First-principles data

Formula	Symmetry	experimental value	Functional	Remark	Result
Co1 Ir1	I41/amd	-	r²SCAN	-	shortest Co–Co distance 2.61 Å; dNN(Co–Ir) 2.61 Å
FeNi12Si3	P4/mmm	-	r²SCAN	-	spontaneous magnetization 0.45 T; spin polarization at EF -55 %
In1 Ta4	C2/m	-	r²SCAN	metallic, and in good metals electrons carry most of the heat	bulk-to-shear modulus ratio 2.91; longitudinal sound velocity 4.15 km/s; S-wave velocity VS 2.02 km/s; average elastic wave velocity vm 2.27 km/s; T_Debye 254 K; minimum lattice thermal conductivity 0.65 W/m·K
Al1 Cr1 Si1	Fdd2	-	r²SCAN	-	ratio of absorption cross-section to particle volume for a small sphere suspended in water at wavelengths of 400 to 700 nm 9.3 μm²/μm³; ratio of absorption cross-section to particle volume for a small sphere suspended in water at wavelengths of 700 to 1350 nm 4.1 μm²/μm³
SrIrAl2	Cmcm	-	r²SCAN	-	unscreened Drude plasma frequency ħω_p 4.24 eV; minimum Drude plasma frequency over polarization directions 1.92 eV; position of the lowest plasmon resonance 13.85 eV; −Re(ε)/Im(ε) at a wavelength of 633 nm 0.92; solar energy absorption of an opaque layer 42 %; luminous transmittance of a 10 nm thick film 48 %
As1 Sb1 Sn4 Te2	P2/m	-	r2SCAN+rVV10	-	real part of the relative permittivity at 633 nm -20; ε″(633 nm) 31
Cu1 S2 Sm1	P21/c	-	GW (G0W0 from r2SCAN)	-	QP renormalization factor Z_VBM 0.73; Z_CBM 0.78
Nb4 Rh5 Ti1	P4/mmm	-	r²SCAN	-	G-modulus 81.9 GPa; Young's modulus 220 GPa; Poisson's ratio ν 0.34; mass density 10 g/cc; bulk modulus B 230 GPa; universal anisotropy index (5G_V/GR + KV/KR − 6) 1.1
Cl5 Rb1 Sr1 Zn1	C2/c	-	r2SCAN+rVV10 shifted to the HSE06 gap	-	n(589 nm) nearly ⊥ bc 1.62; n(589 nm) at 7° from c 1.63; refractive index along the b axis at 589 nm 1.64
La4 Mn6 O19	I23	-	r2SCAN+U	-	dNN(Mn–O) 1.88 Å; dNN(La–O) 2.50 Å
Al1 Ga3 In4 Sr2	P-4m2	-	r²SCAN	-	ratio of absorption cross-section to particle volume for a small sphere suspended in water at wavelengths of 400 to 700 nm 10 μm²/μm³; ratio of absorption cross-section to particle volume for a small sphere suspended in water at wavelengths of 700 to 1350 nm 4.6 μm²/μm³
Mg1 Pt3 Si4 Y2	P-4m2	-	r²SCAN	-	real part of the relative permittivity at 633 nm 1.4; ε″(633 nm) 13
C15H17Cl2NO	Cc	-	r2SCAN+rVV10	-	absolute value of the nuclear quadrupole coupling constant of nitrogen 5.92 MHz; highest N NQR frequency 4.60 MHz
Cs1 Gd1 Po3 Zn1	Cmcm	-	r2SCAN+rVV10	-	Cs 5p orbital occupancy per atom 6.0; centroid of the occupied Cs 5p PDOS (E_VBM = 0) -8.93 eV; Gd 5d orbital occupancy per atom 1.9; centroid of the occupied Gd 5d PDOS (E_VBM = 0) -2.51 eV; Gd 4f orbital occupancy per atom 7.1; centroid of the occupied Gd 4f PDOS (E_VBM = 0) -5.47 eV
Fe2 Ni1	C2/m	-	r²SCAN	-	intraband plasma frequency 6.23 eV; rms band velocity at the Fermi level 5.41 ×10⁵ m/s; bulk resistivity × electron mean free path 9.37 ×10⁻¹⁶ Ω m²; plasma frequency along the direction where it is lowest 6.07 eV; maximum Drude plasma frequency 6.42 eV; ρ × λ (best axis) 8.60 ×10⁻¹⁶ Ω m²
Cl1 Cs1 I2 Li2	Cmcm	-	r2SCAN+rVV10	-	ΔE_hull 28 meV per atom; E_coh per atom 3.11 eV atom⁻¹; mass density 3.58 g/cc; SOC-corrected formation energy -1.727 eV atom⁻¹
Ag1 Cu1 F6 Sc1	C2/c	-	r2SCAN+U	-	ΔE_hull 56 meV per atom; mass density 4.25 g/cc
La3 Rh1 Ru1	P21/c	-	r²SCAN	-	intraband plasma frequency 1.47 eV; rms band velocity at the Fermi level 2.13 ×10⁵ m/s; bulk resistivity × electron mean free path 52.5 ×10⁻¹⁶ Ω m²; plasma frequency along the direction where it is lowest 1.25 eV; maximum Drude plasma frequency 1.58 eV; ρ × λ (best axis) 46.3 ×10⁻¹⁶ Ω m²
Zr6NbAu	I4/mmm	-	r²SCAN	-	mean Bader basin volume V_Bader of Zr 20.5 Å³; mean Bader basin volume V_Bader of Nb 22.3 Å³; mean Bader basin volume V_Bader of Au 26.6 Å³
BaCr2(SeO3)4	P-1	-	r2SCAN+U shifted to the HSE06 gap	-	principal refractive index at 589 nm approximately along b* 1.86; n(589 nm) at 13° from c 1.95; index of refraction at 589 nm along a principal axis tilted 9° from a 1.99
Ca2 Nb1 O6 Y1	C2/m	-	r²SCAN	-	stiffness coefficient c44 96.5 GPa; stiffness coefficient c55 83.1 GPa; stiffness coefficient c66 47.0 GPa; stiffness coefficient c15 3.9 GPa; stiffness coefficient c25 -13.8 GPa; stiffness coefficient c35 -23.6 GPa
Co1 In1 Sn4	C2/c	-	r²SCAN	-	mean Bader basin volume V_Bader of Co 14.0 Å³; mean Bader basin volume V_Bader of In 25.1 Å³; mean Bader basin volume V_Bader of Sn 25.9 Å³
La1 O1 Y2 Zr1	P4/mmm	-	r²SCAN	-	formation energy per atom -1.17 eV atom⁻¹
As2 In1 K3	Ibam	-	r2SCAN+rVV10	-	volume per atom 32.9 Å³/atom
Co1 In2 Y1	Cmcm	-	r²SCAN	-	stiffness coefficient c11 100 GPa; stiffness coefficient c12 53.4 GPa; stiffness coefficient c13 88.0 GPa; stiffness coefficient c22 112 GPa; stiffness coefficient c23 36.2 GPa; stiffness coefficient c33 126 GPa
Ac1 Cs1 F6 Ni1	Imma	-	r2SCAN+U	-	average net Bader charge per Cs atom 0.93 e; average net Bader charge per Ni atom 1.48 e; average net Bader charge per Ac atom 2.48 e; average net Bader charge per F atom -0.82 e
In1 La4 Zn1	C2/m	-	r²SCAN	-	electric field gradient Vzz at Zn -2.43 ×10²¹ V/m²; asymmetry parameter of the electric field gradient at Zn 0.78; absolute value of the nuclear quadrupole coupling constant of zinc 7.18 MHz; highest Zn NQR frequency 1.97 MHz; electric field gradient Vzz at In 4.68 ×10²¹ V/m²; asymmetry parameter of the electric field gradient at In 0.17
K1 Na3 Te6 Th2	C2/m	-	r2SCAN+rVV10	-	ΔE_hull 46 meV per atom; E_coh per atom 4.01 eV atom⁻¹; mass density 5.39 g/cc; SOC-corrected formation energy -1.333 eV atom⁻¹
S8 Tl1 V5	Cm	S8 Tl1 V5 (C2): density 4.9 g/cm³ (measured density)	r²SCAN	-	G-modulus 40.7 GPa; Young's modulus 101 GPa; Poisson's ratio ν 0.25; mass density 4.63 g/cc; bulk modulus B 65.2 GPa; universal anisotropy index (5G_V/GR + KV/KR − 6) 0.36
Ho1 Rb4 Se8 Tm3	R-3m	-	r2SCAN+rVV10	-	electron effective mass in the ab plane 0.46 m₀; electron effective mass along [001] 0.67 m₀
rhombohedral ZIS	R3m	-	r2SCAN+rVV10	-	Zn 3d orbital occupancy per atom 10; centroid of the occupied Zn 3d PDOS (E_VBM = 0) -5.88 eV; In 5s orbital occupancy per atom 0.9; centroid of the occupied In 5s PDOS (E_VBM = 0) -7.32 eV; In 5p orbital occupancy per atom 1.5; S 3p orbital occupancy per atom 4.8
Ca1 Ir2 Sc1 Ti1	I-4m2	-	r²SCAN	-	density of states at the Fermi level 0.53 per eV per atom